At the HSEsol level, IrSbTe (P2₁3) shows a calculated energy band gap of 1.23 eV. According to HSEsol, Hf₂ZrS₄Se₂ (C2) has a calculated energy band gap of 1.50 eV.